Computed values

transition-state theory on optB88-vdW//r2SCAN+rVV10 (no better than guessing on published processes) predicts that the initial uptake of tricarbonyl(trimethylenemethane)ruthenium after the inhibitor bis(dimethylamino)dimethylsilane (100 Pa; a layer with a one-molecule gap in each cell wherever it stays) on bare Ru(0001) versus hydroxylated monoclinic ZrO2(-111), with 4.5 bridging OH per nm² (precursor at 10 Pa) (remark: r2SCAN+rVV10 missed its lab check on sticking probabilities; first steps on ideal surfaces, not a film's selectivity; the limits are for a further step that takes 1 s or no time; this approach missed its lab check on selectivity; uptake on Ru(0001) may be too high; uptake on ZrO2 is rough) has a lower limit of log10 of the uptake-rate ratio Ru(0001)/ZrO2 at 150 °C of 6.7, a lower limit of log10 of the uptake-rate ratio Ru(0001)/ZrO2 at 250 °C of 6.2, an upper limit of log10(R_Ru(0001)/R_ZrO2) for uptake at 150 °C of 9.3 and an upper limit of log10(R_Ru(0001)/R_ZrO2) for uptake at 250 °C of 8.3.